{"compound": "zero-bias MIM junction of FE Hf0.5Zr0.5O2(001) (Pca2_1) with W(110) on both sides", "system": "8 cation planes thick, ordered alloy, bcc W strained to fit the film, abrupt single-domain model, polarization counted from cubic fluorite, with La in place of all the outermost cations and 1/2 O removed for each outermost cation at its top interface, polarized toward the top interface", "method": "r2SCAN+rVV10", "remark": "not checked against measurements", "out-of-plane electric field in the film (negative if it opposes the polarization) [MV/cm]": 0.4}
{"compound": "RuAl(110)/Pca2_1-HfO2(001)/RuAl(110) heterostructure under short-circuit boundary conditions", "system": "8 cation planes thick, CsCl-type RuAl strained to fit the film, abrupt single-domain model, polarization counted from cubic fluorite", "method": "RPBE on r2SCAN+rVV10 geometries", "remark": "not checked against measurements", "out-of-plane electric field in the film (negative if it opposes the polarization) [MV/cm]": 3.7}
{"compound": "ferroelectric t-KNbO3(001) (P4mm) between (001)-oriented iron plates with no voltage across them", "system": "17 cation planes thick, ending in NbO2, bcc Fe strained to fit the film, abrupt single-domain model", "method": "r2SCAN+rVV10", "remark": "not checked against measurements; sensitive to the k-mesh; carriers spilled into the film in r2SCAN+rVV10, so barriers and fields reflect a pinned band edge, not the interface", "out-of-plane electric field in the film (negative if it opposes the polarization) [MV/cm]": -2.7}
{"compound": "a shorted capacitor of wurtzite AlN (0001) on Pt(111) and under Ti-ended TiN(111)", "system": "8 cation planes thick, fcc Pt and rock-salt TiN strained to fit the film, abrupt single-domain model, polarized away from the top interface", "method": "PBEsol on r2SCAN+rVV10 geometries", "remark": "not checked against measurements", "out-of-plane electric field in the film (negative if it opposes the polarization) [MV/cm]": 6.6}
{"compound": "RhAl(110)/Pca2_1-Hf0.5Zr0.5O2(001)/RhAl(110) heterostructure under short-circuit boundary conditions", "system": "8 cation planes thick, ordered alloy, CsCl-type RhAl strained to fit the film, abrupt single-domain model, polarization counted from cubic fluorite", "method": "PBEsol on r2SCAN+rVV10 geometries", "remark": "not checked against measurements", "out-of-plane electric field in the film (negative if it opposes the polarization) [MV/cm]": 3.7}
{"compound": "a shorted capacitor of wurtzite Al0.67Sc0.33N (0001) between Mo(110) electrodes", "system": "8 cation planes thick, ordered alloy with zigzag chains of the rarer cation, bcc Mo strained to fit the film, abrupt single-domain model, with Ta in place of the metal of the electrode's first plane at its top interface, polarized away from the top interface", "method": "LDA on r2SCAN+rVV10 geometries", "remark": "not checked against measurements", "out-of-plane electric field in the film (negative if it opposes the polarization) [MV/cm]": 3.6}
{"compound": "TiN/AlN/TiN stack in short circuit ((0001)-oriented wurtzite film, Ti-terminated (111) electrodes)", "system": "8 cation planes thick, rock-salt TiN strained to fit the film, abrupt single-domain model, with 1/3 N removed for each outermost cation at its top interface, polarized away from the top interface", "method": "LDA on r2SCAN+rVV10 geometries", "remark": "not checked against measurements", "out-of-plane electric field in the film (negative if it opposes the polarization) [MV/cm]": 7.0}
{"compound": "short-circuited W(110)/wurtzite Al0.75Y0.25N(0001)/W(110) capacitor", "system": "8 cation planes thick, ordered alloy with zigzag chains of the rarer cation, bcc W strained to fit the film, single domain", "method": "RPBE on r2SCAN+rVV10 geometries", "remark": "not checked against measurements; the electrode is strained by up to 5.4%; an interface reacted", "out-of-plane electric field in the film (negative if it opposes the polarization) [MV/cm]": 4.5}
{"compound": "ferroelectric t-PbZr0.5Ti0.5O3(001) (P4mm) between (001)-oriented vanadium plates with no voltage across them", "system": "16 cation planes thick, ending in (Zr,Ti)O2 below and PbO above, ordered alloy, bcc V strained to fit the film, single domain, polarized away from the top interface", "method": "RPBE on r2SCAN+rVV10 geometries", "remark": "not checked against measurements; the electrode is strained by up to 5.3%; an interface reacted; carriers spilled into the film in r2SCAN+rVV10, so barriers and fields reflect a pinned band edge, not the interface", "out-of-plane electric field in the film (negative if it opposes the polarization) [MV/cm]": -4.3}
{"compound": "TiN/o-Hf0.5Zr0.5O2/TiN stack in short circuit ((001)-oriented Pca2_1 film, Ti-terminated (111) electrodes)", "system": "8 cation planes thick, ordered alloy, rock-salt TiN strained to fit the film, abrupt single-domain model, polarization counted from cubic fluorite, with 1/2 O removed for each outermost cation at its top interface, polarized away from the top interface", "method": "TASK on r2SCAN+rVV10 geometries", "remark": "not checked against measurements; the film became distorted at an interface", "out-of-plane electric field in the film (negative if it opposes the polarization) [MV/cm]": -4.6}
{"compound": "zero-bias MIM junction of FE HfO2(001) (Pca2_1) with Mo(110) on both sides", "system": "8 cation planes thick, bcc Mo strained to fit the film, abrupt single-domain model, polarization counted from cubic fluorite, with 1/2 O removed for each outermost cation at its top interface, polarized toward the top interface", "method": "LDA on r2SCAN+rVV10 geometries", "remark": "not checked against measurements", "out-of-plane electric field in the film (negative if it opposes the polarization) [MV/cm]": -3.7}
{"compound": "zero-bias MIM junction of FE Hf0.5Zr0.5O2(001) (Pca2_1) with Mo(110) on both sides", "system": "8 cation planes thick, ordered alloy, bcc Mo strained to fit the film, abrupt single-domain model, polarization counted from cubic fluorite, with Ta in place of all the outermost cations and 1/2 O added for each outermost cation at its top interface, polarized away from the top interface", "method": "TASK on r2SCAN+rVV10 geometries", "remark": "not checked against measurements", "out-of-plane electric field in the film (negative if it opposes the polarization) [MV/cm]": -3.9}